compound & space group & system & method & remark & log10 of the permeability in atoms/(m s) (100 °C) & log10 of the permeability in atoms/(m s) (400 °C) & log10 of the permeability in atoms/(m s) (800 °C) \\
\hline
Ru & P63/mmc & N migration by the interstitial mechanism, in the fastest direction, along [001], under 1 bar of N2, as if the solution stayed dilute and no compound formed & r2SCAN + harmonic transition-state theory & this method missed its lab check on diffusivities & -20.6 & -3.4 & 4.6 \\